First-principles data

* Na2USiO6 (P21/m): HSE computed smallest direct gap 3.99 eV